Simulation summary

Compound & Space group & System & Method & Remark & Result & experiment \\
\hline
CsBiO2(10-11) surface & R-3 & - & r2SCAN+rVV10 & perhaps lowered by a distortion & surface formation energy 0.26 J/m^2 & - \\
Ba2TeO5 & Pnma & - & r²SCAN & - & formation enthalpy -2.31 eV per atom & - \\
Cu2MgBeAl2Te4Se2 & P2 & - & a search for surface states (r2SCAN) & may differ on a face or cut of like energy & computed portion of the bandgap spanned by surface states 0.07 eV; computed intrusion of filled surface bands into the bulk gap 0.00 eV; computed extension of empty surface states into the gap from the conduction band edge 0.07 eV & - \\
SrO2 & Pa-3 & - & r²SCAN & - & computed Eg^dir 3.67 eV & - \\
La3RhC4(112) surface & Immm & - & r2SCAN+rVV10 & - & surface formation energy 0.77 J/m^2 & - \\
BaCeGd11Cu3O24 & P1 & - & HSE06 & - & computed energy band gap 2.34 eV & - \\
Hf3Os2AgBi & P4/nmm & - & r²SCAN & - & formation enthalpy -0.47 eV per atom & - \\
CsSc2Te2 & I4/mmm & - & r²SCAN & the magnetic order is undecided & largest atom-resolved magnetic moment 0.84 μB; magnetization 0.20 T; absolute spin polarisation at the Fermi level 93 %; FM stabilisation energy against the most favourable competing order 2 meV per magnetic atom & - \\
ordered Cs2In1.5Al0.5SiP4 & P21212 & - & r2SCAN+rVV10 & - & area-averaged γ of the equilibrium crystal shape (ECS) 0.54 J/m^2; fractional area of the dominant set of symmetry-equivalent faces on the Wulff polyhedron 41 %; flatness of the equilibrium crystal habit 1.57; elongation of the equilibrium crystal habit 1.03; degree of sphericity of the equilibrium crystal habit 0.90; formation energy at a particle size of 5 nm -0.429 eV per atom & - \\
CrB-type TaB(131) surface & - & - & r²SCAN & - & WF 3.72 eV & TaB (Cmcm): work function = 2.9 eV \\
Ta12Nb12In7C12 & R3m & - & r²SCAN & - & formation enthalpy -0.57 eV per atom & - \\
Rh3Al4 & Cmmm & elements: metals & r²SCAN & - & minimum site-exchange energy of two unlike atoms 2.95 eV & - \\
BeAu2O4 & I41/amd & - & r2SCAN+rVV10 & - & magnetization M 0.00 μ_B/atom & - \\
tetragonal LaC2 & - & - & r2SCAN+rVV10 & - & shear elastic modulus 40 GPa; elastic modulus (E) 105 GPa & - \\
Hf7Ti2Tl6 & P-3c1 & - & r²SCAN & - & average volume per atom 23.4 A^3/atom & - \\
Er2Mg2Ru & I4/mmm & - & r²SCAN & - & density ρ 6.95 g/cm3; DOS at EF 0.46 per eV per atom & - \\
Sm2SnSb(10-14) surface & R-3m & - & r²SCAN & - & WF 4.17 eV & - \\
TaWS & P4/nmm & - & vdW-DF3-opt2 & - & magnetization M 0.00 μ_B/atom & - \\
Na3Mg4Au3Sb2O12 & C2/m & - & r²SCAN & - & formation enthalpy -1.89 eV per atom & - \\
CsMgSiTe3 & P-31m & - & r2SCAN+rVV10 & - & shear elastic modulus 15 GPa; elastic modulus (E) 38 GPa & - \\
Li8Sr3Ca3Si4N12 & P1 & - & r²SCAN & - & shear elastic modulus 61 GPa; elastic modulus (E) 144 GPa & - \\
wurtzite AlAs & P63mc & - & r2SCAN+rVV10 & - & area-averaged γ of the equilibrium crystal shape (ECS) 0.98 J/m^2; fractional area of the dominant set of symmetry-equivalent faces on the Wulff polyhedron 41 %; flatness of the equilibrium crystal habit 1 & - \\
Rb2Cu3O4 & C2/m & - & r2SCAN+U & - & formation enthalpy -1.03 eV per atom & - \\
Y6MoSb2 & P-62m & - & r²SCAN & - & average volume per atom 28.1 A^3/atom & - \\